Calculations on Mg7RuMo16O56 (space group P1) (gap: HSE06, wavelength: 589, thickness: 500) with r2SCAN with independent particles and HSE06's gap, at 589 nm yield a real part of the refractive index at 589 nm (provided the direct gap exceeds the photon energy) of 2.12 and a double refraction at 589 nm (if that is longer than the direct-gap wavelength) of 0.102. With r2SCAN with independent particles and HSE06's gap, at 589 nm, we obtain for Ca2CuAlO3S (space group P4/nmm) (gap: HSE06, wavelength: 589, thickness: 500) a real part of the refractive index at 589 nm (provided the direct gap exceeds the photon energy) of 2.21 and a double refraction at 589 nm (if that is longer than the direct-gap wavelength) of 0.040. Calculations on Li2Ni23O24 (space group P2/m) (gap: HSE06, wavelength: 589, thickness: 500) with r2SCAN+U with independent particles and HSE06's gap, at 589 nm yield a real part of the refractive index at 589 nm (provided the direct gap exceeds the photon energy) of 2.22 and a double refraction at 589 nm (if that is longer than the direct-gap wavelength) of 0.013. Calculations on Ba7Sr6Hg(O2)14 (space group P-1) (gap: HSE06, wavelength: 589, thickness: 500) with r2SCAN with independent particles and HSE06's gap, at 589 nm yield a real part of the refractive index at 589 nm (provided the direct gap exceeds the photon energy) of 1.86 and a double refraction at 589 nm (if that is longer than the direct-gap wavelength) of 0.165. Calculations on Mg2Ni2Ta2O9 (space group P-3c1) (gap: HSE06, wavelength: 589, thickness: 500) with r2SCAN+U with independent particles and HSE06's gap, at 589 nm yield a real part of the refractive index at 589 nm (provided the direct gap exceeds the photon energy) of 2.05 and a double refraction at 589 nm (if that is longer than the direct-gap wavelength) of 0.054. Calculations on enargite-type Cu3PS4 (gap: HSE06, wavelength: 589, thickness: 500) with r2SCAN with independent particles and HSE06's gap, at 589 nm yield a real part of the refractive index at 589 nm (provided the direct gap exceeds the photon energy) of 3.06 and a double refraction at 589 nm (if that is longer than the direct-gap wavelength) of 0.037. Calculations on K5LiIn2NHS5 (space group P1) (gap: HSE06, wavelength: 589, thickness: 500) with r2SCAN+rVV10 with independent particles and HSE06's gap, at 589 nm yield a real part of the refractive index at 589 nm (provided the direct gap exceeds the photon energy) of 2.00 and a double refraction at 589 nm (if that is longer than the direct-gap wavelength) of 0.056. Calculations on Bi12RuO20 (space group R3) (gap: HSE06, wavelength: 589, thickness: 500) with r2SCAN with independent particles and HSE06's gap, at 589 nm yield a real part of the refractive index at 589 nm (provided the direct gap exceeds the photon energy) of 2.52 and a double refraction at 589 nm (if that is longer than the direct-gap wavelength) of 0.073. Calculations on ThTaMoO6 (space group Pna21) (gap: HSE06, wavelength: 589, thickness: 500) with r2SCAN+U+rVV10 with independent particles and HSE06's gap, at 589 nm yield a real part of the refractive index at 589 nm (provided the direct gap exceeds the photon energy) of 2.34 and a double refraction at 589 nm (if that is longer than the direct-gap wavelength) of 0.093. With r2SCAN with independent particles and HSE06's gap, at 589 nm, we obtain for HgC12F23 (space group P-1) (gap: HSE06, wavelength: 589, thickness: 500) a real part of the refractive index at 589 nm (provided the direct gap exceeds the photon energy) of 1.52 and a double refraction at 589 nm (if that is longer than the direct-gap wavelength) of 0.206. Calculations on SnO(SO4) (space group Pnma) (gap: HSE06, wavelength: 589, thickness: 500) with r2SCAN with independent particles and HSE06's gap, at 589 nm yield a real part of the refractive index at 589 nm (provided the direct gap exceeds the photon energy) of 1.70 and a double refraction at 589 nm (if that is longer than the direct-gap wavelength) of 0.039.